Computed values

wurtzite GaN (space group P63mc), S on N's site, charge +1, C3v symmetry, local vibrational mode: the 2nd highest of 2, 2-fold degenerate, in a phonon gap by RPBE at r2SCAN's lattice (remark: its lab check passed, but had no case like this) -> wave number within the harmonic approximation 400 cm⁻¹